Calculated properties

With r2SCAN meta-GGA, we obtain for rhombohedral RbLuSe2 in R-3m, No. 166 (spin-restricted) a D_calc of 5.87 g/cm³ and a cohesive energy of 4.49 eV per atom. Calculations on δ-LiV2O5 with r2SCAN meta-GGA yield a D_calc of 3.16 g/cm³, an energy above the lowest-energy combination of other phases of 37 meV atom⁻¹ and a cohesive energy of 5.70 eV per atom. Calculations on trigonal CsSc3Zr4N8 in P3m1, No. 156 with r2SCAN+rVV10 yield a D_calc of 5.95 g/cm³, a cohesive energy of 6.65 eV per atom and a density of states at the Fermi level of 0.081 per eV per atom. With r2SCAN+U, we obtain for monoclinic Sr5Ti4O11(O2)2 in C2/m, No. 12 a D_calc of 4.87 g/cm³ and an energy above the lowest-energy combination of other phases of 42 meV atom⁻¹. With r2SCAN meta-GGA, we obtain for K3NbO3(O2) in Pnma a D_calc of 2.97 g/cm³, an energy above the lowest-energy combination of other phases of 59 meV atom⁻¹ and a cohesive energy of 4.66 eV per atom. With r2SCAN+rVV10, we obtain for triclinic CaWMo2S4 in P-1, No. 2 a D_calc of 5.95 g/cm³ and a cohesive energy of 5.46 eV per atom. Calculations on post-perovskite NaIrO3 with r2SCAN meta-GGA yield a D_calc of 7.83 g/cm³, an energy above the lowest-energy combination of other phases of -8 meV atom⁻¹, a cohesive energy of 4.53 eV per atom and a density of states at the Fermi level of 0.39 per eV per atom. With r2SCAN+rVV10, we obtain for rhombohedral AgCrTe2 in R-3m, No. 166 a D_calc of 7.24 g/cm³, an energy above the lowest-energy combination of other phases of 63 meV atom⁻¹, a cohesive energy of 3.24 eV per atom and a density of states at the Fermi level of 0.19 per eV per atom. Calculations on trigonal W2B3 in P-3m1, No. 164 with r2SCAN meta-GGA yield a D_calc of 12.95 g/cm³, an energy above the lowest-energy combination of other phases of 67 meV atom⁻¹, a cohesive energy of 7.21 eV per atom and a density of states at the Fermi level of 0.25 per eV per atom. Calculations on trigonal Fe2Al in P-3m1, No. 164 with r2SCAN meta-GGA yield a D_calc of 6.24 g/cm³, a cohesive energy of 4.44 eV per atom and a density of states at the Fermi level of 0.928 per eV per atom. With r2SCAN meta-GGA, we obtain for rhombohedral Li3InV2O8 in R3, No. 146 a D_calc of 3.35 g/cm³ and a cohesive energy of 5.20 eV per atom. Calculations on monoclinic Bi3SbSe6 in P2_1/m, No. 11 with r2SCAN+rVV10 yield a D_calc of 6.94 g/cm³, an energy above the lowest-energy combination of other phases of 24 meV atom⁻¹ and a cohesive energy of 3.04 eV per atom. With r2SCAN meta-GGA, we obtain for tetragonal ordered Hf0.8Ti0.2N in I4/m, No. 87 a D_calc of 12.27 g/cm³, an energy above the lowest-energy combination of other phases of 37 meV atom⁻¹, a cohesive energy of 7.29 eV per atom and a density of states at the Fermi level of 0.30 per eV per atom. Calculations on orthorhombic ZnHfTiO5 in Pmma, No. 51 with r2SCAN meta-GGA yield a D_calc of 6.22 g/cm³, an energy above the lowest-energy combination of other phases of 70 meV atom⁻¹ and a cohesive energy of 6.36 eV per atom. With r2SCAN+rVV10, we obtain for tetragonal InTaF8 in P4/m, No. 83 a D_calc of 3.28 g/cm³ and a cohesive energy of 4.84 eV per atom. Calculations on orthorhombic CaPbGeO4 in Pnma, No. 62 with DFT (PBEsol) yield a D_calc of 5.76 g/cm³ and an energy above the lowest-energy combination of other phases of 14 meV atom⁻¹.